Computed values

Formula & Case & Theory & Remark & Arrhenius activation energy E_a,des for desorption of the intact molecule, T = 400 °C [eV] & log10 of the first-order rate constant for molecular desorption in s⁻¹ at 250 °C & log10 of the first-order rate constant for molecular desorption in s⁻¹ at 400 °C & log10 of the first-order rate constant for molecular desorption in s⁻¹ at 550 °C \\
\hline
HfO2 (amorphous, 6.7 surface F per nm²) & MoO2Cl2 adsorbed on a full inhibitor layer of butanethiol (bound by BuSH + F* → C4H9S* + HF; 4.2 per nm²), in-plane cell area 1.19 nm² & transition-state theory on optB88-vdW//r²SCAN+rVV10 & not checked against measurements; one patch of a glass that a learned potential made; the slab has a lower form; with estimated vibrations & 0.90 & 9.3 & 11.2 & 12.5 \\